First-principles data

Tl4SrCl6 (No. 167) by r2SCAN+rVV10 => Cl quadrupolar coupling constant C_Q (absolute value) 2.82 MHz, position of the highest-frequency peak in the chlorine NQR spectrum 1.49 MHz
LaAg6Al2 (No. 123) by r2SCAN => Al quadrupolar coupling constant C_Q (absolute value) 1.09 MHz, position of the highest-frequency peak in the aluminum NQR spectrum 0.326 MHz
ZrPt6In (No. 123) by r2SCAN => In quadrupolar coupling constant C_Q (absolute value) 30.6 MHz, position of the highest-frequency peak in the indium NQR spectrum 5.10 MHz
Na2Mg(SO3)2·2H2O (P-1) by r2SCAN+rVV10 => Mg quadrupolar coupling constant C_Q (absolute value) 1.39 MHz, position of the highest-frequency peak in the magnesium NQR spectrum 0.379 MHz, V_zz(S) -20.7 ×10²¹ V/m², η of the EFG at S 0.01, S quadrupolar coupling constant C_Q (absolute value) 34.8 MHz, position of the highest-frequency peak in the sulfur NQR spectrum 17.4 MHz